Simulation summary

- clean Cu2O(111) surface, ordered monolayer of the phosphonic acid C6H6F9O3P (R-PO(OH)2 → RPO3H* + H*, R = 1H,1H,2H,2H-perfluorohexyl, H* on a surface anion), Γ = 3.23 molecules nm⁻², 1/cell: BEEF-vdW on rev-vdW-DF2 geometries (remark: this kind of calculation missed its lab check; such changes were mostly too negative; a non-stoichiometric surface may be more stable; includes a rearrangement of the surface) work function change upon coating (vacuum level shift, no band bending) 0.74 eV
- clean α-Al2O3(0001) surface, ordered monolayer of the thiol C12H10S (R-SH → RS* + H*, R = biphenyl-4-yl, H* on a surface anion), Γ = 2.56 molecules nm⁻², 1/cell: rev-vdW-DF2 (remark: this kind of calculation missed its lab check; such changes were mostly too negative) work function change upon coating (vacuum level shift, no band bending) -0.56 eV
- Cu(111) (clean surface), ordered monolayer of the thiol C18H38S (R-SH → RS* + ½ H2, R = octadecyl), Γ = 4.55 molecules nm⁻², 1/cell: BEEF-vdW on rev-vdW-DF2 geometries (remark: this kind of calculation missed its lab check; without the metal adatoms that real thiolates bind; such changes were mostly too negative) work function change upon coating -0.92 eV
- W(110) (clean surface), ordered monolayer of the phosphonic acid C10H6F17O3P (R-PO(OH)2 → RPO3H* + ½ H2, R = 1H,1H,2H,2H-perfluorodecyl), Γ = 2.83 molecules nm⁻², 1/cell: r2SCAN+rVV10 on rev-vdW-DF2 geometries (remark: this kind of calculation missed its lab check; such changes were mostly too negative) work function change upon coating -1.96 eV
- α-cristobalite SiO2(101) with 4.9 single silanols per nm², ordered monolayer of the silanetriol C10H7F17O3Si (O-H* + R-Si(OH)3 → O-Si(OH)2R* + H2O, R = 1H,1H,2H,2H-perfluorodecyl), 2.45 molecules per nm², 1 per cell: r2SCAN+rVV10 on rev-vdW-DF2 geometries (remark: this kind of calculation missed its lab check; such changes were mostly too negative; the silanes aren't cross-linked) work function change upon coating (vacuum level shift, no band bending) 0.90 eV
- unmodified HfO2(001) in the monoclinic phase, ordered monolayer of the sulfonic acid C18H38O3S (R-SO3H → RSO3* + H*, R = octadecyl, H* on a surface anion), Γ = 3.79 molecules nm⁻², 1/cell: rev-vdW-DF2 (remark: this kind of calculation missed its lab check; such changes were mostly too negative) work function change upon coating (vacuum level shift, no band bending) -1.28 eV
- Mo(110) (clean surface), ordered monolayer of the phosphonic acid C11H23O3P (R-PO(OH)2 → RPO3H* + ½ H2, R = undec-10-enyl), Γ = 4.77 molecules nm⁻², 1/cell: rev-vdW-DF2 (remark: this kind of calculation missed its lab check; such changes were mostly too negative) work function change upon coating -2.38 eV
- Co(0001) (clean surface), ordered monolayer of the phosphonic acid C11H25O3P (R-PO(OH)2 → RPO3H* + ½ H2, R = undecyl), Γ = 3.81 molecules nm⁻², 1/cell: rev-vdW-DF2 (remark: this kind of calculation missed its lab check; such changes were mostly too negative) work function change upon coating -1.50 eV
- Ru(0001) (clean surface), ordered monolayer of the thiol C4H10S (R-SH → RS* + ½ H2, R = butyl), Γ = 5.29 molecules nm⁻², 1/cell: rev-vdW-DF2 (remark: this kind of calculation missed its lab check; such changes were mostly too negative) work function change upon coating -2.47 eV
- bare anatase TiO2(101), ordered monolayer of the phosphonic acid C11H25O4P (R-PO(OH)2 → RPO3H* + H*, R = 11-hydroxyundecyl, H* on a surface anion), 3.45 molecules per nm², 2 per cell: rev-vdW-DF2 (remark: this kind of calculation missed its lab check; such changes were mostly too negative) work function change upon coating (vacuum level shift, no band bending) -1.66 eV
- unmodified WO3(001) in the monoclinic phase, ordered monolayer of the phosphonic acid C12H27O3P (R-PO(OH)2 → RPO3H* + H*, R = dodecyl, H* on a surface anion), Γ = 1.84 molecules nm⁻², 1/cell: r2SCAN+rVV10 on rev-vdW-DF2 geometries (remark: this kind of calculation missed its lab check; such changes were mostly too negative; protons moved, so the layer isn't quite the equation's product) work function change upon coating (vacuum level shift, no band bending) -1.13 eV